Calculated properties

Crystal; Symmetry; Case; Functional; Remark; Surface energy γ [J/m2]; observed
LaPt2Al2 (1 1 2); I4/mmm; -; DFT (r2SCAN); -; 1.29; -
Ca3Zn2Sn3 (0 4 1); Cmcm; -; DFT (r2SCAN); -; 0.63; -
ilmenite CoMnO3 (10-14); -; -; DFT (r2SCAN); -; 1.30; -
CuPt-ordered In0.5Ga0.5P (11-20); -; -; DFT (r2SCAN); -; 0.71; -
Sr4Cu2O7; Cmmm; (100) surface; DFT (r2SCAN); -; 0.64; -
Sr4FeO6 (10-11); R-3c; -; DFT (r2SCAN); -; 0.88; -
GaSb2Te; P4/mmm; (111) surface; r2SCAN+rVV10; -; 0.45; -
TmTi2Pd9 (1 1 3); P4/mmm; -; DFT (r2SCAN); -; 1.79; -
ZnPdPt2O6 (1 1 0); Cmmm; -; DFT (r2SCAN); may be polar; 1.77; -
D022 HfAl3 (1 0 1); -; -; DFT (r2SCAN); -; 1.74; -
In28Ga3BO48 (1 1 1); P-1; -; DFT (r2SCAN); -; 0.88; -
TlAuO2 (01-12); R-3m; -; DFT (r2SCAN); -; 0.52; -
Ta5Ge3B (10-10); P6_3/mcm; -; r2SCAN+rVV10; -; 2.28; -
TiTa3Si2 (1 1 0); Fmm2; -; DFT (r2SCAN); -; 2.55; -
CuAuSn; I4/mmm; (001) surface; DFT (r2SCAN); -; 0.76; -
ScInS3; C2/m; (100) surface; r2SCAN+rVV10; -; 0.50; -
Cd2InBi5 (2 0 -1); Cm; -; RPBE; -; 0.09; -
ZnFeGe2O6; C2/c; (010) surface; DFT (r2SCAN); -; 0.77; -
LiMgPdSn (1 1 0); F-43m; -; DFT (r2SCAN); -; 0.89; -
Ba6Al2O8(O2); I4/m; (1 0 0) slab; r2SCAN+rVV10; -; 0.77; -
BaF2; P63/mmc; (0001) surface; DFT (r2SCAN); perhaps lowered by a distortion; 0.41; BaF2 (phase not stated): surface energy 0.28 J/m² (78 K)
HgV2O6 (0 1 0); Pbcn; -; DFT (r2SCAN); -; 0.26; -
AgCuHgGeTe4 (1 1 4); I-4; -; r2SCAN+rVV10; -; 0.46; -
Sc2TaB6 (21-31); P6/mmm; -; r2SCAN+rVV10; -; 3.40; -
NiIr14; P42/mnm; (101) surface, no spin; DFT (r2SCAN); perhaps lowered by a distortion; 1.65; -
Fe2Co3Ga (11-20); P-3m1; -; DFT (r2SCAN); -; 2.44; -
α-PbO2-type GeO2 (0 2 1); -; -; DFT (r2SCAN); -; 1.29; -
BaCaSb3 (3 0 1); Pnna; -; r2SCAN+rVV10; -; 0.48; -
Ti2Ta3Mo4 (11-20); P-3m1; -; DFT (r2SCAN); -; 2.55; -
WC-type ZrSe (10-11); -; -; r2SCAN+rVV10; -; 1.65; -
Cs3BiSe3 (1 1 0); P2_13; -; DFT (r2SCAN); -; 0.18; -
Dy2Au3Ga5 (0 1 1); Cmc2_1; -; DFT (r2SCAN); -; 1.21; -